Simulation summary

PtRh4Ti5 [P4/mmm, #123]
functional: DFT (LDA)
density of states within about 0.2 eV of the Fermi level: 1.169 states/eV per atom

Co10TiAl [Imm2, #44]
functional: GAM
remark: doubtful
formation energy: -0.04 eV per atom

GaGeP [P3m1]
functional: DFT-PBEsol
volume: 21.0 Å³ per atom

Al2BP2As [P3m1, #156], -1% biaxial strain in the (10-10) plane
functional: DFT-PBEsol
lowest optical phonon at the zone centre (negative if imaginary): 82.57 cm⁻¹
mean lattice thermal conductivity at 300 K: 39.36 W/(m K)
lattice thermal conductivity across the c axis at 300 K: 43.45 W/(m K)
lattice thermal conductivity along the c axis at 300 K: 31.20 W/(m K)
mean lattice thermal conductivity at 300 K with a single isotope of each element: 39.62 W/(m K)